Computed values

## gas-phase dissociation Ni(CO)3(thf)⁺ → Ni(CO)3⁺ + THF, thf: tetrahydrofuran
ωB97M-V//ωB97X-D3(BJ) results
remark: not checked against measurements; the double hybrid and the other functionals disagree
energy of dissociation at 0 K: 1.47 eV

## gas-phase fragmentation of the GeH₃Br⁻ anion to Br⁻ and neutral GeH₃
ωB97M-V//ωB97X-D3(BJ) results
remark: not checked against measurements
energy of dissociation at 0 K: 0.60 eV

## gas-phase dissociation Mo(NtBu)2Cl⁻ → Mo(NtBu)Cl + NtBu⁻
ωB97M-V//ωB97X-D3(BJ) results
remark: not checked against measurements
energy of dissociation at 0 K: 5.77 eV

## formation of the F⁺ fragment ion from gaseous CH₂FCl⁺ by neutral loss of CH₂Cl
ωB97M-V//ωB97X-D3(BJ) results
remark: not checked against measurements
energy of dissociation at 0 K: 10.64 eV

## gas-phase dissociation Zn(CH2SiMe3)Cl⁻ → Zn(CH2SiMe3) + Cl⁻
ωB97M-V//ωB97X-D3(BJ) results
remark: not checked against measurements
energy of dissociation at 0 K: 1.48 eV

## gas-phase dissociation SiCl2(NEtMe)⁻ → SiCl2 + NEtMe⁻
ωB97M-V//ωB97X-D3(BJ) results
remark: not checked against measurements
energy of dissociation at 0 K: 3.92 eV

## the gas-phase dissociation ZnMe(OEt)⁻ → Zn(OEt) + CH3⁻
ωB97M-V//ωB97X-D3(BJ) results
remark: not checked against measurements; the ion is at best metastable
energy of dissociation at 0 K: 3.03 eV

## the gas-phase dissociation GaMeCl2⁺ → GaCl2⁺ + CH3
ωB97M-V//ωB97X-D3(BJ) results
remark: not checked against measurements
energy of dissociation at 0 K: 1.03 eV

## gas-phase dissociation n-C3F7I⁺ → C2F5 + CF2I⁺, parent molecule: heptafluoro-1-iodopropane
ωB97M-V//ωB97X-D3(BJ) results
remark: not checked against measurements
energy of dissociation at 0 K: 1.72 eV

## the gas-phase dissociation PbOF2⁻ → PbOF⁻ + F
ωB97M-V//ωB97X-D3(BJ) results
remark: not checked against measurements
energy of dissociation at 0 K: 3.58 eV

## the gas-phase dissociation ZrCl3(NCO)⁻ → ZrCl2(NCO) + Cl⁻
ωB97M-V//ωB97X-D3(BJ) results
remark: not checked against measurements
energy of dissociation at 0 K: 3.03 eV

## gas-phase dissociation ZnCl2(SMe2)⁺ (in loosely held pieces) → ZnCl2 + Me2S⁺
ωB97M-V//ωB97X-D3(BJ) results
remark: not checked against measurements
energy of dissociation at 0 K: 0.36 eV

## gas-phase dissociation SnMe3(dmae)⁺ → SnMe2(dmae) + CH3⁺, dmae: 2-dimethylaminoethoxo
ωB97M-V//ωB97X-D3(BJ) results
remark: not checked against measurements
energy of dissociation at 0 K: 5.36 eV

## gas-phase dissociation Zr(CH2Ph)Cl3⁻ (rearranged) → ZrCl3 + CH2Ph⁻
ωB97M-V//ωB97X-D3(BJ) results
remark: not checked against measurements
energy of dissociation at 0 K: 3.18 eV

## the gas-phase dissociation AcOtBu⁺ → tBu + OAc⁺ (rearranged), parent molecule: tert-butyl acetate
ωB97M-V//ωB97X-D3(BJ) results
remark: not checked against measurements
energy of dissociation at 0 K: 1.89 eV

## gas-phase dissociation MnMe(CO)4⁺ → MnMe(CO)3 + CO⁺
ωB97M-V//ωB97X-D3(BJ) results
remark: not checked against measurements; far from the other functionals; a ground state's spin is unsure
energy of dissociation at 0 K: 7.90 eV

## gas-phase dissociation TaCl2(OMe)⁺ → TaCl(OMe) + Cl⁺
ωB97M-V//ωB97X-D3(BJ) results
remark: not checked against measurements; a ground state's spin is unsure; spin-contaminated
energy of dissociation at 0 K: 10.70 eV

## reaction YF₂⁺(g) → YF⁺(g) + F(g)
ωB97M-V//ωB97X-D3(BJ) results
remark: not checked against measurements
energy of dissociation at 0 K: 6.45 eV

## gas-phase dissociation Ta(NtBu)H⁺ → Ta(NtBu) + H⁺
ωB97M-V//ωB97X-D3(BJ) results
remark: not checked against measurements
energy of dissociation at 0 K: 9.36 eV

## gas-phase fragmentation of the RuClBr⁻ anion to Br⁻ and neutral RuCl
ωB97M-V//ωB97X-D3(BJ) results
remark: not checked against measurements
energy of dissociation at 0 K: 2.76 eV

## gas-phase dissociation GaH2Et⁻ → GaH2⁻ + C2H5
ωB97M-V//ωB97X-D3(BJ) results
remark: not checked against measurements
energy of dissociation at 0 K: 1.91 eV

## gas-phase dissociation Nb(NtBu)H2⁻ → NbH2 + NtBu⁻
ωB97M-V//ωB97X-D3(BJ) results
remark: not checked against measurements; unsure, as CCSD(T) disagrees
energy of dissociation at 0 K: 6.38 eV

## the gas-phase dissociation i-C3F7⁻ → C3F6⁻ + F, parent molecule: heptafluoroisopropyl radical
ωB97M-V//ωB97X-D3(BJ) results
remark: not checked against measurements
energy of dissociation at 0 K: 5.13 eV

## the gas-phase dissociation HfCl2Br⁻ → HfClBr⁻ + Cl
ωB97M-V//ωB97X-D3(BJ) results
remark: not checked against measurements
energy of dissociation at 0 K: 5.10 eV

## the gas-phase dissociation LaCl2(NHMe)⁺ → LaCl(NHMe) + Cl⁺
ωB97M-V//ωB97X-D3(BJ) results
remark: not checked against measurements
energy of dissociation at 0 K: 10.49 eV

## the gas-phase dissociation PI⁺ → P + I⁺
ωB97M-V//ωB97X-D3(BJ) results
remark: not checked against measurements
energy of dissociation at 0 K: 3.88 eV

## reaction GaHBr⁺(g) → GaH⁺(g) + Br(g)
ωB97M-V//ωB97X-D3(BJ) results
remark: not checked against measurements
energy of dissociation at 0 K: 3.31 eV

## the gas-phase dissociation ZrMe3⁻ → ZrMe2 + CH3⁻
ωB97M-V//ωB97X-D3(BJ) results
remark: not checked against measurements; a ground state's spin is unsure
energy of dissociation at 0 K: 3.61 eV

## gas-phase dissociation SiCl3(StBu)⁻ (in loosely held pieces) → SiCl3 + StBu⁻
ωB97M-V//ωB97X-D3(BJ) results
remark: not checked against measurements
energy of dissociation at 0 K: 2.85 eV

## gas-phase dissociation GeHMe⁺ → GeH + CH3⁺
ωB97M-V//ωB97X-D3(BJ) results
remark: not checked against measurements
energy of dissociation at 0 K: 4.08 eV

## AgCl⁺ formation via neutral loss of PH₃ from AgCl(PH₃)⁺ in the gas phase
ωB97M-V//ωB97X-D3(BJ) results
remark: not checked against measurements
energy of dissociation at 0 K: 1.76 eV

## gas-phase dissociation AlMe2Br⁻ → AlMe2⁻ + Br
ωB97M-V//ωB97X-D3(BJ) results
remark: not checked against measurements
energy of dissociation at 0 K: 3.98 eV